Simulation summary

Q: What does DFT-r2SCAN give for Ca₂Ga₄Ni₃Rh (P-4m2)?
A: The spectral extent of optical hyperbolicity is 0.00 eV and the average imaginary part of the interband relative permittivity (800–2500 nm) is 48.

Task: estimate the DFT-r2SCAN result for CaCuNi₂ (R3m).
Answer: spectral extent of optical hyperbolicity 0.00 eV and average imaginary part of the interband relative permittivity (800–2500 nm) 18

Q: What does DFT-r2SCAN give for Al₂Ga₈Mg (P-1)?
A: The spectral extent of optical hyperbolicity is 0.00 eV and the average imaginary part of the interband relative permittivity (800–2500 nm) is 130.

Q: What does DFT-r2SCAN give for Ca2Pd3PtAl4 (P-4m2)?
A: The spectral extent of optical hyperbolicity is 0.00 eV and the average imaginary part of the interband relative permittivity (800–2500 nm) is 47.

Q: What does DFT-r2SCAN give for Ag₇Ca₃Ga₄ (C2/m)?
A: The spectral extent of optical hyperbolicity is 0.00 eV and the average imaginary part of the interband relative permittivity (800–2500 nm) is 45.

Q: What does DFT-r2SCAN give for La₃NiPt₂Sn₂Zn (Amm2)?
A: The spectral extent of optical hyperbolicity is 0.00 eV and the average imaginary part of the interband relative permittivity (800–2500 nm) is 33.

Q: What does DFT-r2SCAN give for InRh₄Sc₂Zn (R-3m)?
A: The spectral extent of optical hyperbolicity is 0.00 eV and the average imaginary part of the interband relative permittivity (800–2500 nm) is 35.

Q: What does DFT-r2SCAN give for Ga₂La₃Pd₄ (C2/m)?
A: The spectral extent of optical hyperbolicity is 0.00 eV and the average imaginary part of the interband relative permittivity (800–2500 nm) is 41.

Q: What does DFT-r2SCAN give for Ag₃AuSr₂ (Cm)?
A: The spectral extent of optical hyperbolicity is 0.00 eV and the average imaginary part of the interband relative permittivity (800–2500 nm) is 24.

Q: What does DFT-r2SCAN give for Au₄BaZn₆ (P-6m2)?
A: The spectral extent of optical hyperbolicity is 0.00 eV and the average imaginary part of the interband relative permittivity (800–2500 nm) is 51.

Task: estimate the DFT-r2SCAN result for RbHg3F9 (P6/mmm).
Answer: spectral extent of optical hyperbolicity 0.56 eV and average imaginary part of the interband relative permittivity (800–2500 nm) 2.3

Task: estimate the DFT-r2SCAN result for Ca₂Ge₃Ir₄Sb (P-4m2).
Answer: spectral extent of optical hyperbolicity 0.00 eV and average imaginary part of the interband relative permittivity (800–2500 nm) 34

Q: What does DFT-r2SCAN give for Ti₅Zn (P-62m)?
A: The spectral extent of optical hyperbolicity is 0.00 eV and the average imaginary part of the interband relative permittivity (800–2500 nm) is 52.

Task: estimate the r²SCAN+rVV10 result for PdAsTe4 (P2/m).
Answer: spectral extent of optical hyperbolicity 0.00 eV and average imaginary part of the interband relative permittivity (800–2500 nm) 36

Task: estimate the DFT-r2SCAN result for InSn (Cmmm).
Answer: spectral extent of optical hyperbolicity 0.00 eV and average imaginary part of the interband relative permittivity (800–2500 nm) 37

Q: What does DFT-r2SCAN give for FeNbRh₆ (P4/mmm)?
A: The spectral extent of optical hyperbolicity is 0.00 eV and the average imaginary part of the interband relative permittivity (800–2500 nm) is 63.

Q: What does r²SCAN+rVV10 give for AuSbSn₂ (R3m)?
A: The spectral extent of optical hyperbolicity is 0.00 eV and the average imaginary part of the interband relative permittivity (800–2500 nm) is 63.

Q: What does DFT-r2SCAN give for Cu₁₀MgSr (Pmmm)?
A: The spectral extent of optical hyperbolicity is 0.00 eV and the average imaginary part of the interband relative permittivity (800–2500 nm) is 40.

Task: estimate the DFT-r2SCAN result for Ba₃In₅Pd₆ (Immm).
Answer: spectral extent of optical hyperbolicity 0.00 eV and average imaginary part of the interband relative permittivity (800–2500 nm) 34

Q: What does DFT-r2SCAN give for AgBaPRu (P4/nmm)?
A: The spectral extent of optical hyperbolicity is 0.00 eV and the average imaginary part of the interband relative permittivity (800–2500 nm) is 23.

Q: What does DFT-r2SCAN give for BiMg₃Rh₄ (R-3m)?
A: The spectral extent of optical hyperbolicity is 0.00 eV and the average imaginary part of the interband relative permittivity (800–2500 nm) is 28.

Q: What does DFT-r2SCAN give for La4Al13 (C2/m)?
A: The spectral extent of optical hyperbolicity is 0.00 eV and the average imaginary part of the interband relative permittivity (800–2500 nm) is 54.

Q: What does DFT-r2SCAN give for La2AgSn8 (P4/mmm)?
A: The spectral extent of optical hyperbolicity is 0.00 eV and the average imaginary part of the interband relative permittivity (800–2500 nm) is 70.

Task: estimate the DFT-r2SCAN result for GeNb₉Pt₄ (I4/mcm).
Answer: spectral extent of optical hyperbolicity 0.00 eV and average imaginary part of the interband relative permittivity (800–2500 nm) 65